First-principles data

transition-state theory on CCSD(T)//PBE0-D3(BJ) predicts that the gas-phase reaction Cd(NEt2)2 → CdH(NEt2) + EtN=CHMe (remark: not checked against measurements) has a log10 of the high-pressure-limit rate constant in s⁻¹ at 200 °C of -6.6, a log10 of the high-pressure-limit rate constant in s⁻¹ at 300 °C of -3.1 and a log10 of the high-pressure-limit rate constant in s⁻¹ at 400 °C of -0.7. transition-state theory on PBE0-D3(BJ) gives the gas-phase reaction PH2(NEt2) → PH3 + EtN=CHMe (remark: not checked against measurements) a log10 of the high-pressure-limit rate constant in s⁻¹ at 200 °C of -20.3, a log10 of the high-pressure-limit rate constant in s⁻¹ at 300 °C of -14.3 and a log10 of the high-pressure-limit rate constant in s⁻¹ at 400 °C of -10.2. transition-state theory on CCSD(T)//ωB97M-V predicts that the gas-phase reaction AsH2(iPr) → AsH + C3H8 (remark: not checked against measurements; the products need a change of spin) has a log10 of the high-pressure-limit rate constant in s⁻¹ at 200 °C of -9.3, a log10 of the high-pressure-limit rate constant in s⁻¹ at 300 °C of -5.4 and a log10 of the high-pressure-limit rate constant in s⁻¹ at 400 °C of -2.6. transition-state theory on ωB97M(2)//PBE0-D3(BJ) predicts that the gas-phase reaction MoEt6 → MoHEt5 + C2H4 (remark: not checked against measurements) has a log10 of the high-pressure-limit rate constant in s⁻¹ at 200 °C of 3.7, a log10 of the high-pressure-limit rate constant in s⁻¹ at 300 °C of 5.5 and a log10 of the high-pressure-limit rate constant in s⁻¹ at 400 °C of 6.8. transition-state theory on r²SCAN-D4//PBE0-D3(BJ) gives the gas-phase reaction Cu(NEtMe) → CuH + MeN=CHMe (remark: not checked against measurements) a log10 of the high-pressure-limit rate constant in s⁻¹ at 200 °C of -2.0, a log10 of the high-pressure-limit rate constant in s⁻¹ at 300 °C of 0.7 and a log10 of the high-pressure-limit rate constant in s⁻¹ at 400 °C of 2.6. transition-state theory on CCSD(T)//PBE0-D3(BJ) gives the gas-phase reaction Si(NEtMe)(OMe)3 → Si(NHMe)(OMe)3 + C2H4 (remark: not checked against measurements) a log10 of the high-pressure-limit rate constant in s⁻¹ at 200 °C of -19.0, a log10 of the high-pressure-limit rate constant in s⁻¹ at 300 °C of -13.3 and a log10 of the high-pressure-limit rate constant in s⁻¹ at 400 °C of -9.3. transition-state theory on r²SCAN-D4//PBE0-D3(BJ) gives the gas-phase reaction Bi(NMe2)3 → BiH(NMe2)2 + MeN=CH2 (remark: not checked against measurements) a log10 of the high-pressure-limit rate constant in s⁻¹ at 200 °C of -5.5, a log10 of the high-pressure-limit rate constant in s⁻¹ at 300 °C of -2.2 and a log10 of the high-pressure-limit rate constant in s⁻¹ at 400 °C of 0.2. transition-state theory on CCSD(T)//PBE0-D3(BJ) gives the gas-phase reaction AsH2(OMe) → AsH + MeOH (remark: not checked against measurements; the products need a change of spin) a log10 of the high-pressure-limit rate constant in s⁻¹ at 200 °C of -9.8, a log10 of the high-pressure-limit rate constant in s⁻¹ at 300 °C of -5.7 and a log10 of the high-pressure-limit rate constant in s⁻¹ at 400 °C of -2.8.